Calculated properties

Crystal  Space group  Case  expt.  Theory  Remark  Result
AlTi₃O (010) surface  #63  terminated by a half-occupied layer of O, with Ti beneath  -  r²SCAN  -  outer atoms move out from slab middle (O) -0.18 Å
CuYSe₂ (100) surface  #12  Cu-terminated, with Se beneath, from the bulk band edges  -  HSE  -  electron affinity 3.7 eV
Bi₂NdO₄I  #123  Nd-site vacancy (V_{Nd})  -  r2SCAN with HSE06 band edges  -  unpaired electrons outside 4f shells (charge -2) 1; unpaired electrons outside 4f shells (charge -3) 0.00
D019 Mn3Ga  P63/mmc  dilute Hf solute  -  r²SCAN  it replaces Mn  heat of solution at saturation 0.78 eV; change of volume 8.4 Å³ per solute atom; solute moment -0.6 μB
Sc₂Ba₃O₅F₂ (001) surface  #139  F-terminated, with Ba beneath  -  r²SCAN  -  tensile surface stress averaged over directions 0.7 N/m
Te (022̄1) surface  #148  Te-terminated, with Te and Te beneath, from the bulk band edges  Te (P3121): electron affinity 4.6 eV  HSE  -  electron affinity 4.0 eV
double perovskite TaInBa₂O₆  -  substitutional Co on the Ta site (Co_{Ta})  -  HSE  -  transition level above valence band (-1/-2) 1.55 eV; transition level below conduction band (-1/-2) 4.33 eV; transition level above valence band (-2/-3) 2.96 eV; transition level below conduction band (-2/-3) 2.92 eV
ScSe₂  #12  substitutional I on the Se site (I_{Se}), lattice site 4i, frac. coords [0.19, 0, 0.72]  -  HSE  -  transition level above valence band (+1/0) 0.88 eV; transition level below conduction band (+1/0) 0.02 eV
Th3P4-type La₃Te₄ (110) surface  -  terminated by a half-occupied layer of La, with Te beneath  -  r2SCAN+rVV10  -  mean surface energy 0.76 J/m²; mean tensile surface stress averaged over directions 0.0 N/m
AlInCu₂SeS₃ (010) surface  #1  Cu-terminated, with S beneath, from the bulk band edges  -  HSE  -  ionization potential 6.0 eV
Al2Se3  Cc  O on Se's site, site 4a at 0.14 0.42 0.36, in the growth that favours it most  -  r2SCAN+rVV10 with HSE06 band edges  further charges may be stable  formation energy with Fermi level at valence band top (charge +1) 0.72 eV; formation energy with Fermi level at valence band top (charge 0) 0.84 eV; formation energy with Fermi level at valence band top (charge -2) 6.67 eV
Ag2Ni2AsO6  C2/m  (13-1) surface, ending in O over 2 O  -  r²SCAN  -  work function 5.6 eV
In₄HgAs₄Se  #160  substitutional F on the Se site (F_{Se}), optimal growth conditions for forming the defect  -  r2SCAN+rVV10 with HSE06 band edges  -  formation energy with Fermi level at valence band top (charge +1) 0.60 eV; formation energy with Fermi level at valence band top (charge 0) 0.90 eV
Sc0.969Al0.031N  Fm-3m  random alloy  -  r²SCAN  -  mean nearest neighbour distances (Sc–N) 2.25 Å; mean nearest neighbour distances (Al–N) 2.18 Å
AlGa₇P₈  #216  P-site vacancy (V_{P}), 16e site (0.88, 0.88, 0.88)  -  HSE  further charges may be stable  transition level above valence band (-1/-3) 1.83 eV; transition level below conduction band (-1/-3) 0.44 eV
Y₂BaSi₂O₇F₂  #2  Si-site vacancy (V_{Si}), lattice site 2i, frac. coords [0.27, 0.93, 0.22]  -  HSE  -  transition level above valence band (-2/-4) 3.63 eV; transition level below conduction band (-2/-4) 3.30 eV